Calculated properties

CdSnSb₂ (I4̄2d, No. 122) by r2SCAN+rVV10 → average volume per atom 34.5 Å³/atom
SrHgSiS4 (Ama2) by r2SCAN+U ΔSCF, scaled to measurement → estimated position of the lowest-energy 4f–5d absorption of trivalent cerium 3.18 eV
InNb₃O₉ (P2₁, No. 4) by HSE06 → computed minimum direct band gap 4.39 eV, computed band gap in the presence of spin-orbit coupling 4.25 eV
Mg8Cd4Zn4SeS15 (Cm) by r2SCANh → computed band gap 3.42 eV
LaNi₄Zn₈ (I4/mmm, No. 139) by r2SCAN → total magnetic moment per atom 0.00 μ_B/atom
La2PbHO (P4/nmm) by r2SCAN+rVV10 → total magnetic moment per atom 0.00 μ_B/atom
Ti₅Sn₂N₃ (R3̄m, No. 166), chlorine dissolved at low concentration by r2SCAN → N-site substitutional solution enthalpy of Cl 0.21 eV, N-site substitutional solution enthalpy of Cl at solute saturation 2.61 eV, misfit volume of substitutional chlorine on the nitrogen sublattice 13.2 Å^3
NASICON-type TlTi₂(PO₄)₃ by HSE06 → computed minimum direct band gap 4.14 eV, computed band gap in the presence of spin-orbit coupling 4.11 eV, crystal density 4.10 g/cm3, signed distance to the hull of all other phases (positive above) -20 meV per atom